Calculated properties

HSE gives Si on Hf's site in HfO2 [Pca21] (in its lowest form at each charge) (remark: the supercell may bias an open shell's anisotropy; not checked against measurements) a gradient of formation energy against tensile biaxial strain, (001) plane, charge -1, p-type limit (E_F at VBM) of -69 meV/% and a formation energy change per unit tensile strain under [100] uniaxial stress, q = -1, E_F at the valence band maximum of -1 meV/%.

HSEsol gives a complex of a Si-for-Ga substitution and a Zn-on-Ga antisite defect (Si_{Ga}–Zn_{Ga}) in InGaZnO₄ (IGZO) [P2/m, no. 10] (with its cations ordered, in its lowest form at each charge) (remark: the supercell may bias an open shell's anisotropy; not checked against measurements) a gradient of formation energy against tensile biaxial strain, (001) plane, charge +1, p-type limit (E_F at VBM) of 114 meV/% and a formation energy change per unit tensile strain under [100] uniaxial stress, q = +1, E_F at the valence band maximum of 40 meV/%.

HSE gives Fe on Si's site in α-quartz SiO2 [P3221] (in its lowest form at each charge) (remark: the supercell may bias an open shell's anisotropy; not checked against measurements) a gradient of formation energy against tensile biaxial strain, (001) plane, charge +1, p-type limit (E_F at VBM) of 16 meV/%, a strain derivative of the defect formation energy for uniaxial stress along [100] (tensile strain positive), charge state +1, E_F at the VBM, minimum over defect orientations of 3 meV/% and a formation energy change per unit tensile strain under [100] uniaxial stress, highest value over orientations, q = +1, E_F at the valence band maximum of 16 meV/%.

r²SCAN gives an Os-for-Zr substitution (Os_{Zr}) in m-zirconia (in its lowest form at each charge) (remark: the supercell may bias an open shell's anisotropy; not checked against measurements) a biaxial strain coefficient of the formation energy, (001) plane, tensile strain positive, charge state q = 0 of 96 meV/% and a ∂E_form/∂ε for [100] uniaxial loading with free lateral relaxation, tensile strain positive, charge 0 of 3 meV/%.

DD-r2SCAN predicts that an O interstitial (Oᵢ) in beta-gallium oxide [C2/m, no. 12] (in its lowest form at each charge) (remark: the supercell may bias an open shell's anisotropy; not checked against measurements) has a gradient of formation energy against tensile biaxial strain, (001) plane, charge +1, p-type limit (E_F at VBM) of -144 meV/% and a formation energy change per unit tensile strain under [100] uniaxial stress, q = +1, E_F at the valence band maximum of -22 meV/%.

HSE predicts that a complex of a C-for-Al substitution and a C-for-Al substitution (C_{Al}–C_{Al}) in α-alumina (in its lowest form at each charge) (remark: the supercell may bias an open shell's anisotropy; not checked against measurements) has a gradient of formation energy against tensile biaxial strain, (001) plane, charge +3, p-type limit (E_F at VBM) of 329 meV/%, a strain derivative of the defect formation energy for uniaxial stress along [100] (tensile strain positive), charge state +3, E_F at the VBM, minimum over defect orientations of 78 meV/% and a formation energy change per unit tensile strain under [100] uniaxial stress, highest value over orientations, q = +3, E_F at the valence band maximum of 143 meV/%.

HSE predicts that a Si-site vacancy (V_{Si}) in hafnon (hafnium silicate) (in its lowest form at each charge) (remark: a doubtful state; not checked against measurements) has a gradient of formation energy against tensile biaxial strain, (001) plane, charge -4, p-type limit (E_F at VBM) of -7 meV/%, a strain derivative of the defect formation energy for uniaxial stress along [100] (tensile strain positive), charge state -4, E_F at the VBM, minimum over defect orientations of -13 meV/% and a formation energy change per unit tensile strain under [100] uniaxial stress, highest value over orientations, q = -4, E_F at the valence band maximum of 7 meV/%.